HCHO adsorbed on the Ru(0001) surface was studied in detailed balance with unit sticking on RPBE//rev-vdW-DF2 (remark: the same calculation in rev-vdW-DF2 missed its lab check on binding energies), where its lg(k_des/s⁻¹) at T = 200 °C equals 11.7, its lg(k_des/s⁻¹) at T = 300 °C equals 12.6 and its lg(k_des/s⁻¹) at T = 400 °C equals 13.2. Within detailed balance with unit sticking on r2SCAN+rVV10//rev-vdW-DF2, adsorbed CoH(PF3)4 on Si-terminated CoSi2(111) (remark: the same calculation in rev-vdW-DF2 missed its lab check on binding energies) is found to have a lg(k_des/s⁻¹) at T = 200 °C of 11.7, a lg(k_des/s⁻¹) at T = 300 °C of 12.7 and a lg(k_des/s⁻¹) at T = 400 °C of 13.3. MoI3 adsorbed on the Mo/N-terminated (001) surface of β-Mo2N was studied in detailed balance with unit sticking on r2SCAN+rVV10//rev-vdW-DF2 (remark: the same calculation in rev-vdW-DF2 missed its lab check on binding energies; some starts fell apart, so it may be short-lived), where its lg(k_des/s⁻¹) at T = 200 °C equals -42.5, its lg(k_des/s⁻¹) at T = 300 °C equals -31.9 and its lg(k_des/s⁻¹) at T = 400 °C equals -24.6. Within detailed balance with unit sticking on optB88-vdW//rev-vdW-DF2, BHI2 adsorbed on the Mo(110) surface (remark: the same calculation in rev-vdW-DF2 missed its lab check on binding energies; some starts fell apart, so it may be short-lived) is found to have a lg(k_des/s⁻¹) at T = 200 °C of 2.8, a lg(k_des/s⁻¹) at T = 300 °C of 5.1 and a lg(k_des/s⁻¹) at T = 400 °C of 6.8. Hhfac adsorbed on Ir(111) (Hhfac: hexafluoroacetylacetone (enol)) was studied in detailed balance with unit sticking on r2SCAN+rVV10//rev-vdW-DF2 (remark: the same calculation in rev-vdW-DF2 missed its lab check on binding energies), where its lg(k_des/s⁻¹) at T = 200 °C equals -5.2, its lg(k_des/s⁻¹) at T = 300 °C equals -0.9 and its lg(k_des/s⁻¹) at T = 400 °C equals 2.1. Within detailed balance with unit sticking on r2SCAN+rVV10//rev-vdW-DF2, adsorbed SiF2I2 on Si-terminated NbSi2(10-12) (remark: the same calculation in rev-vdW-DF2 missed its lab check on binding energies) is found to have a lg(k_des/s⁻¹) at T = 200 °C of 11.9, a lg(k_des/s⁻¹) at T = 300 °C of 12.7 and a lg(k_des/s⁻¹) at T = 400 °C of 13.2. CH2CCO adsorbed on the Rh(111) surface was studied in detailed balance with unit sticking on optB88-vdW//rev-vdW-DF2 (remark: the same calculation in rev-vdW-DF2 missed its lab check on binding energies), where its lg(k_des/s⁻¹) at T = 200 °C equals -13.4, its lg(k_des/s⁻¹) at T = 300 °C equals -7.9 and its lg(k_des/s⁻¹) at T = 400 °C equals -4.1. Within detailed balance with unit sticking on r2SCAN+rVV10//rev-vdW-DF2, CH3Cl adsorbed on Al-terminated RuAl(100) (remark: the same calculation in rev-vdW-DF2 missed its lab check on binding energies) is found to have a lg(k_des/s⁻¹) at T = 200 °C of 10.8, a lg(k_des/s⁻¹) at T = 300 °C of 11.3 and a lg(k_des/s⁻¹) at T = 400 °C of 11.7. CH2CCCCH2 adsorbed on Sc/Si-terminated ScSi(010) (axes c < a < b) was studied in detailed balance with unit sticking on rev-vdW-DF2 (remark: this method missed its lab check on binding energies), where its lg(k_des/s⁻¹) at T = 200 °C equals -17.7, its lg(k_des/s⁻¹) at T = 300 °C equals -11.5 and its lg(k_des/s⁻¹) at T = 400 °C equals -7.2. Within detailed balance with unit sticking on rev-vdW-DF2, adsorbed SiCl3I on Si-terminated Mo3Si(110) (remark: this method missed its lab check on binding energies; an adsorbed state has a lower form, perhaps behind a barrier) is found to have a lg(k_des/s⁻¹) at T = 200 °C of 9.6, a lg(k_des/s⁻¹) at T = 300 °C of 10.8 and a lg(k_des/s⁻¹) at T = 400 °C of 11.5. Within detailed balance with unit sticking on optB88-vdW//rev-vdW-DF2, single-atom I adsorbate on the mixed Al+Ni termination of NiAl(110) (remark: the same calculation in rev-vdW-DF2 missed its lab check on binding energies) is found to have a lg(k_des/s⁻¹) at T = 200 °C of -14.2, a lg(k_des/s⁻¹) at T = 300 °C of -9.3 and a lg(k_des/s⁻¹) at T = 400 °C of -5.9. the SiH2I2–NiSi(010) adsorption system (nickel/silicon surface termination, Miller indices in the b < a < c setting) was studied in detailed balance with unit sticking on optB88-vdW//rev-vdW-DF2 (remark: the same calculation in rev-vdW-DF2 missed its lab check on binding energies; some starts fell apart, so it may be short-lived), where its lg(k_des/s⁻¹) at T = 200 °C equals 4.9, its lg(k_des/s⁻¹) at T = 300 °C equals 7.0 and its lg(k_des/s⁻¹) at T = 400 °C equals 8.5. Within detailed balance with unit sticking on RPBE//rev-vdW-DF2, SiH3OH adsorbed on W(110) (remark: the same calculation in rev-vdW-DF2 missed its lab check on binding energies; some starts fell apart, so it may be short-lived) is found to have a lg(k_des/s⁻¹) at T = 200 °C of -6.0, a lg(k_des/s⁻¹) at T = 300 °C of -1.9 and a lg(k_des/s⁻¹) at T = 400 °C of 0.9. SiI4 adsorbate on the silicon-terminated (112) face of tetragonal-phase WSi2 was studied in detailed balance with unit sticking on rev-vdW-DF2 (remark: this method missed its lab check on binding energies; a pose with a barely broken bond is lower; some starts fell apart, so it may be short-lived), where its lg(k_des/s⁻¹) at T = 200 °C equals 9.0, its lg(k_des/s⁻¹) at T = 300 °C equals 10.3 and its lg(k_des/s⁻¹) at T = 400 °C equals 11.2. CH3CHO adsorbed on the Cu(111) surface was studied in detailed balance with unit sticking on optB88-vdW//rev-vdW-DF2 (remark: the same calculation in rev-vdW-DF2 missed its lab check on binding energies), where its lg(k_des/s⁻¹) at T = 200 °C equals 12.0, its lg(k_des/s⁻¹) at T = 300 °C equals 12.5 and its lg(k_des/s⁻¹) at T = 400 °C equals 12.9. Within detailed balance with unit sticking on rev-vdW-DF2, AlClI2 adsorbed on Al/Ir-terminated IrAl(110) (remark: this method missed its lab check on binding energies) is found to have a lg(k_des/s⁻¹) at T = 200 °C of -16.0, a lg(k_des/s⁻¹) at T = 300 °C of -10.3 and a lg(k_des/s⁻¹) at T = 400 °C of -6.2. Mo(N(CH3)2)4 adsorbed on Si-terminated tetragonal MoSi2(112) was studied in detailed balance with unit sticking on r2SCAN+rVV10//rev-vdW-DF2 (remark: the same calculation in rev-vdW-DF2 missed its lab check on binding energies; some starts fell apart, so it may be short-lived), where its lg(k_des/s⁻¹) at T = 200 °C equals 0.5, its lg(k_des/s⁻¹) at T = 300 °C equals 3.8 and its lg(k_des/s⁻¹) at T = 400 °C equals 6.1. Within detailed balance with unit sticking on optB88-vdW//rev-vdW-DF2, CH3CH(CH3)NCHCHNC(CH2)CH3 on Al/Co-terminated CoAl(110) (remark: the same calculation in rev-vdW-DF2 missed its lab check on binding energies) is found to have a lg(k_des/s⁻¹) at T = 200 °C of -19.0, a lg(k_des/s⁻¹) at T = 300 °C of -12.0 and a lg(k_des/s⁻¹) at T = 400 °C of -7.1. Al(acac)Cl2 adspecies on the (110) surface of Al/Rh-terminated RhAl (acac: acetylacetonate) was studied in detailed balance with unit sticking on optB88-vdW//rev-vdW-DF2 (remark: the same calculation in rev-vdW-DF2 missed its lab check on binding energies), where its lg(k_des/s⁻¹) at T = 200 °C equals 3.1, its lg(k_des/s⁻¹) at T = 300 °C equals 6.1 and its lg(k_des/s⁻¹) at T = 400 °C equals 8.2. SiH3N(CH3)2 on Si-terminated C54-TiSi2(111) was studied in detailed balance with unit sticking on r2SCAN+rVV10//rev-vdW-DF2 (remark: the same calculation in rev-vdW-DF2 missed its lab check on binding energies; some starts fell apart, so it may be short-lived), where its lg(k_des/s⁻¹) at T = 200 °C equals 6.8, its lg(k_des/s⁻¹) at T = 300 °C equals 8.8 and its lg(k_des/s⁻¹) at T = 400 °C equals 10.1. Within detailed balance with unit sticking on optB88-vdW//rev-vdW-DF2, CHCOH adsorbed on the Co(0001) surface (remark: the same calculation in rev-vdW-DF2 missed its lab check on binding energies) is found to have a lg(k_des/s⁻¹) at T = 200 °C of -15.2, a lg(k_des/s⁻¹) at T = 300 °C of -9.5 and a lg(k_des/s⁻¹) at T = 400 °C of -5.4. Al(dmap)I2 adsorbed on Al-terminated θ-CuAl2(001) (dmap: 1-dimethylamino-2-propoxide) was studied in detailed balance with unit sticking on optB88-vdW//rev-vdW-DF2 (remark: the same calculation in rev-vdW-DF2 missed its lab check on binding energies; some starts fell apart, so it may be short-lived), where its lg(k_des/s⁻¹) at T = 200 °C equals -5.0, its lg(k_des/s⁻¹) at T = 300 °C equals -1.0 and its lg(k_des/s⁻¹) at T = 400 °C equals 1.8. Within detailed balance with unit sticking on optB88-vdW//rev-vdW-DF2, CH3NCCH2 adsorbed at the Ru/Si-terminated (110) face of CsCl-type RuSi (remark: the same calculation in rev-vdW-DF2 missed its lab check on binding energies) is found to have a lg(k_des/s⁻¹) at T = 200 °C of 0.9, a lg(k_des/s⁻¹) at T = 300 °C of 4.1 and a lg(k_des/s⁻¹) at T = 400 °C of 6.3. Within detailed balance with unit sticking on rev-vdW-DF2, CH3Cl adsorbed on Si-terminated ZrSi2(021) (axes c < a < b) (remark: this method missed its lab check on binding energies) is found to have a lg(k_des/s⁻¹) at T = 200 °C of 11.0, a lg(k_des/s⁻¹) at T = 300 °C of 11.6 and a lg(k_des/s⁻¹) at T = 400 °C of 12.1.